According to PBEsol, the (100) surface of Ag3Al4 in C2/m (17.2 Å film) has a work function of 4.21 eV.

According to PBE, the (100) face of β-tin-type indium(III) antimonide (17.9 Å thick) has a work function of 4.20 eV. Experiment gives InSb (F-43m) a work function of 4.77 eV (300 K, photoelectric emission).